wurtzite GaN, pair made of a vacancy on the Ga sublattice and a substitutional Sn impurity at the Ga site / DFT-HSE06 (remark: another spin is within 0.1 eV) / M_tot (q = +1): 3 μB
Mg₂SnGeP₄ in No. 82, vacancy on the Sn sublattice / r2SCAN with HSE06 band edges (remark: further charges may be stable) / number of unpaired spins in charge state +2: 0.00 / number of unpaired spins in charge state +1: 1 / number of unpaired spins in charge state 0: 0.00 / number of unpaired spins in charge state -2: 0.00
CaTe₂O₅ in No. 14, substitutional La impurity at the Ca site / r2SCAN with HSE06 band edges / emission FWHM at 300 K for hole capture in charge state 0: 0.79 eV
Dy₂S₂IBr in No. 25 / r2SCAN+rVV10 / nearest-neighbour bond length d(Dy–S): 2.71 Å / nearest-neighbour bond length d(Dy–Br): 2.81 Å / nearest-neighbour bond length d(Dy–I): 3.02 Å
lanthanum silver antimonide LaAgSb₂ in No. 129, (102) surface plane, LaAgSb-terminated, with Sb beneath / r2SCAN+rVV10 / specific surface energy: 0.9 J m⁻²
yttrium iridium oxide Y₂IrO₆ in No. 14, (102̄) surface plane, O-terminated, with O and Y beneath, from the bulk band edges / DFT-r2SCAN / E_vac − E_CBM: 5.8 eV
barite (BaSO₄), (001) surface plane, O-terminated, with O and Ba beneath, from the bulk band edges / DFT-HSE06 / E_vac − E_CBM: 0.0 eV
BaPd(SO₄)₂ in No. 12, substitutional F impurity at the O site, Wyckoff position 4i (0.36, 0, 0.03), at the chemical potential limit that most favours the defect / r2SCAN with HSE06 band edges / defect formation energy E^f for a mid-gap Fermi level: 0.90 eV
Sc-Ru-Zn compound Sc₂RuZn₃ in No. 166, (101̄1) surface plane, terminated by half a plane of Zn, with Sc beneath / DFT-r2SCAN / average surface stress (fxx + fyy)/2 (positive in tension): 1.8 N/m
strontium tantalum nitride Sr₂TaN₃ in No. 36, interstitial H / r2SCAN with HSE06 band edges / trap level Et − Ev (+/−): 2.24 eV / trap depth Ec − Et (+/−): 1.04 eV
Rb₃Pr₃P₄S₁₆ in No. 2, substitutional Zr impurity at the Pr site, 2i Wyckoff site with reduced coordinates (0.27, 0.98, 0.53) / r2SCAN+rVV10 with HSE06 band edges / zero-phonon line for hole capture in charge state 0: 2.09 eV / lattice relaxation energy for hole capture by the 0 charge state: 0.31 eV / mean energy of the phonons coupled to hole capture by a centre of charge 0: 39 meV / classical barrier height Eb for nonradiative h⁺ capture at q = 0: 2.53 eV / vertical emission energy for radiative hole capture by the 0 state: 1.78 eV / emission FWHM at 300 K for hole capture in charge state 0: 0.32 eV
indium aluminum sulfide InAlS₃ in No. 36, (010) surface plane, S-terminated, with S and Al beneath / r2SCAN+rVV10 / energy per unit area to cleave the crystal: 16.6 meV/Å² / average surface stress (fxx + fyy)/2 (positive in tension): 0.0 N/m
InSbS₃ in No. 62, substitutional Eu impurity at the Sb site, Δμ at the growth limit of lowest defect ΔHf / r2SCAN+rVV10 with HSE06 band edges / defect formation energy E^f for a mid-gap Fermi level: 0.53 eV
monoclinic ZrO2 in P21/c, Al on Zr's site next to Ta on Zr's site / DFT-HSE06 (remark: shallow levels aren't counted) / most negative thermodynamically stable charge state: -1 e
Ta-Ru-Rh-Zn compound TaRuRhZn in No. 216, (100) surface plane, TaZn-terminated, with RuRh beneath / DFT-r2SCAN / vacuum work function: 4.2 eV
OsOBrCl in No. 44 / r2SCAN+rVV10 / centre-to-centre layer separation in the crystal: 5.72 Å / closest interlayer contact distance: 3.58 Å